Computed values

| compound | case | method | remark | result |
|---|---|---|---|---|
| N dangling bond (backed by two Si) near the interface of Si3N4 on GaN(1-100) | 3.4 Å into the amorphous Si3N4 from interface 2, total charge 0, reaction: N• + H2 → N-H + H | LC-ωPBE | one path at one site in one model; the released atom ends up bonded, not free; not checked against measurements | energy of the initial state relative to the neutral dangling bond alone and H2 in the gas 0.47 eV |
| Si dangling bond with two Si and one O back bonds near the interface of Si(001) with an Al2O3/SiO2 stack | 0.5 Å into the Si from interface 1, the upper (001) face of Si against SiO2, total charge 0, reaction: Si• + H2 → Si-H + H | RPBE | one path at one site in one model; the released atom ends up bonded, not free; the same calculation in HSE06 missed its lab check | energy of the initial state relative to the neutral dangling bond alone and H2 in the gas 0.51 eV; energy of the transition state relative to the neutral dangling bond alone and H2 in the gas 1.43 eV; energy of the final state relative to the neutral dangling bond alone and H2 in the gas 0.54 eV |
| germanium dangling bond back-bonded to three germanium atoms near the interface of GeO2 with Ge(110) | 0.9 Å into the Ge from interface 1, total charge 0, reaction: Ge• + H2 → Ge-H + H | HISS | one path at one site in one model; the released atom ends up bonded, not free; may include a change elsewhere in the stack; not checked against measurements | energy of the initial state relative to the neutral dangling bond alone and H2 in the gas 0.06 eV; energy of the transition state relative to the neutral dangling bond alone and H2 in the gas 1.23 eV; energy of the final state relative to the neutral dangling bond alone and H2 in the gas 0.14 eV |